Computed values

Within hybrid DFT (HSE06), Ca on Al's site in wurtzite AlN (P63mc) (charge 0, spin 1/2, about Cs symmetry, nucleus: Al with 4 N at 1.87 to 1.90 Å, 4.53 Å from the atom with the most spin, mean of 2 alike) is found to have a ²⁷Al CQ of -2.70 MHz, an electric field gradient asymmetry parameter of 0.53, a local spin population from Voronoi analysis of 0.005 electrons, an integrated p spin density inside the atomic PAW sphere of 0.003 electrons and a d-orbital spin population in the atom's PAW sphere of 0.002 electrons.